Calculated properties

Formula; Space group; System; Functional; Remark; Density of states within about 0.4 eV of the Fermi energy [states/eV per atom]
tetragonal Mg2PdBi; P4/mmm, No. 123; neutral Pd antisite on the Mg site (Pd_Mg), 32-atom cell; GGA-PBEsol; -; 0.350
YIrGe; Pnma; -; BEEF-vdW; -; 0.439
orthorhombic copper germanium sulphide; Imm2, No. 44; Se atom occupying a S lattice site (Se_S) (next to 3 Cu and 1 Ge), 1 in 15; r2SCAN meta-GGA; -; 0.118
hexagonal Sc2AsTe; P63/mmc, No. 194; neutral Sc monovacancy (V_Sc), 32-atom cell; DFT-LDA; doubtful: the average over energy may be far from the value at the Fermi level itself, and can even change the other way; 0.418